{"formula": "MnCaC", "sg": "#129", "xc": "r²SCAN+rVV10", "density [g/cm³]": 3.65, "energy above competing phases [meV/atom]": 44, "cohesive energy [eV/atom]": 4.58, "states at Fermi level [per eV per atom]": 0.25}
{"formula": "BaPt(AsO4)2", "sg": "C2/m", "xc": "DFT (r2SCAN)", "shear modulus [GPa]": 34, "Young's modulus [GPa]": 87}
{"formula": "CuMg2GaSe4", "sg": "I-42m", "xc": "DFT (r2SCAN)", "magnetic moment [μB per atom]": 0.00}
{"formula": "Nb6FeRh", "sg": "Pm-3", "case": "neutral Rh vacancy, Rh-rich", "xc": "r²SCAN+rVV10", "formation energy [eV]": 4.97}